Q: What does DFT-r2SCAN give for Ta diffusion along the Σ9 (114)[1-10] STGB in bcc Mo (remark: this method missed its lab check)?
A: The migration energy of the Ta–vacancy pair on Mo sites along [1-10] is 2.12 eV, the migration energy of the Ta–vacancy pair on Mo sites along [22-1] is 2.18 eV and the Ta interstitial(cy) migration barrier along [22-1] is 2.08 eV.